Computed values

* CsPbCl2Br perovskite (space group P4/mmm), -2% uniaxial strain along [100]: PBEsol electron band mass 0.19 m_0
* trigonal Ga5AlSb6 (space group P3m1), at 1.5 GPa: r2SCAN volume per atom 28.2 Å³ per atom
* hexagonal AlCo6P4 (space group P-6m2): PET-OMat-S (machine-learned potential) elastic tensor component C44 65.33 GPa, Poisson's ratio (Voigt–Reuss–Hill average) 0.331, speed of sound (longitudinal, polycrystalline) 6.766 km s⁻¹, speed of sound (shear waves, polycrystal) 3.398 km s⁻¹, ΘD (elastic) 506.7 K
* rhombohedral HfTiBN (space group R3m), -1% biaxial strain in the (0001) plane: PET-MAD-S 1.6 (machine-learned potential) volume per atom 11.5 Å³ per atom
* tetragonal VWN2Se2 (space group P4/mmm), +1.5% biaxial strain in the (001) plane: PBE+D3(BJ) cell length a 4.090 Å, length of lattice vector c 5.151 Å, ρ 8.108 g/cm³, average nearest-neighbour interatomic distance 2.222 Å, shortest Se nearest-neighbour distance 2.576 Å, first-shell Se bond distance (max.) 2.892 Å
* rhombohedral ordered In0.4Ga0.6As (space group R3m), +1% biaxial strain in the (0001) plane: PBEsol volume per atom 25.3 Å³ per atom
* trigonal GeBi3SbS7 (space group P3m1): rVV10 volume per atom 25.5 Å³ per atom
* GaP: PBEsol ΔEf -0.41 eV atom⁻¹; vs lab value: formation enthalpy -24.4 kcal/mol (sphalerite, 298 K, dissociation pressure)